Computed values

| compound | space group | system | method | remark | ZPE-uncorrected E_bind(He_i–vacancy) with attraction taken as positive [eV] | Eb(He–vacancy) for interstitial He (positive = bound, incl. r²SCAN ZPE) [eV] |
|---|---|---|---|---|---|---|
| Pd2Si | P-62m | He trapped at a vacancy of Pd, the lowest of the inequivalent Pd sites, He next to 5 Si and 12 Pd | PBEsol on rescaled r2SCAN geometries | not checked against measurements | 1.73 | 1.73 |
| Al₃Nb | #139 | bound He–vacancy pair, with the vacancy on the Al site,, lowest-energy Al site, He coordinated by 4 Nb and 8 Al | RPBE on rescaled r2SCAN geometries | not checked against measurements | 2.23 | 2.28 |
| CoSi | #198 | bound He–vacancy pair, with the vacancy on the Co site,, He coordinated by 7 Si and 6 Co | PBEsol on rescaled r2SCAN geometries | not checked against measurements | 3.70 | 3.69 |